## Sc3Rh4Cu (R-3m), neutral Rh-on-Sc antisite (8-fold site), 32-atom cell, from the pure elements
vdW-DF2 results
remark: doubtful: it includes the strain energy of another functional's geometry
defect formation energy: 2.7 eV

## hafnium iodide (HfI<sub>4</sub>) (P-1), V<sub>Hf</sub><sup>0</sup> defect, 30-atom supercell, Hf-rich conditions
rVV10 results
defect formation energy: 5.7 eV

## intermetallic Rh<sub>3</sub>Cu<sub>5</sub> (R-3m), N<sub>i</sub><sup>0</sup> defect, 32-atom supercell, Rh-rich conditions
r²SCAN results
defect formation energy: 0.6 eV

## intermetallic Y<sub>3</sub>PtPd<sub>2</sub>In<sub>3</sub> (P31m), V<sub>Y</sub><sup>0</sup> defect, 27-atom host supercell, chemical potentials taken from the elemental phases
r2SCAN+SOC results
remark: doubtful: it includes the strain energy of another functional's geometry
defect formation energy: 3.3 eV

## Zr3Ge2SiN8 (Imm2), neutral N vacancy (next to 1 Ge and 3 Zr), 28-atom cell, from the pure elements
r²SCAN results
defect formation energy: 2.8 eV

## palladium indium antimonide (Pd<sub>12</sub>In<sub>3</sub>Sb) (P4/mmm), Sb<sub>In</sub><sup>0</sup> defect (site 1 of 2), 32-atom host supercell, chemical potentials taken from the elemental phases
r2SCAN+SOC results
remark: doubtful: it includes the strain energy of another functional's geometry
defect formation energy: 0.1 eV

## intermetallic CaAuZnGa<sub>2</sub> (Imm2), V<sub>Ga</sub><sup>0</sup> defect (5-fold site), 25-atom host supercell, chemical potentials taken from the elemental phases
r2SCAN+SOC results
remark: doubtful: it includes the strain energy of another functional's geometry
defect formation energy: 1.4 eV

## ordered Mg<sub>0.75</sub>Cd<sub>0.25</sub>Se (P-43m), Cd<sub>Mg</sub><sup>0</sup> defect, 32-atom host supercell, chemical potentials taken from the elemental phases
SevenNet-l3i5 (machine-learned potential) results
defect formation energy: 1.3 eV

## intermetallic Ag<sub>4</sub>GaSn (C2/m), B<sub>i</sub><sup>0</sup> defect, 24-atom host supercell, chemical potentials taken from the elemental phases
r²SCAN results
defect formation energy: 1.9 eV

## Ti<sub>5</sub>B<sub>2</sub>Se (I4/mcm), H<sub>i</sub><sup>0</sup> defect, 32-atom host supercell, chemical potentials taken from the elemental phases
r²SCAN results
defect formation energy: -1.1 eV

## rubidium oxide (RbO<sub>8</sub>) (P4/mmm), V<sub>O</sub><sup>0</sup> defect, 36-atom supercell, O-rich conditions
rVV10 results
defect formation energy: 1.7 eV

## titanium hafnium tantalum selenide (TiHfTaSe<sub>6</sub>) (P1), V<sub>Se</sub><sup>0</sup> defect (next to 2 Hf and 1 Ta), 36-atom host supercell, chemical potentials taken from the elemental phases
rVV10 results
defect formation energy: 2.5 eV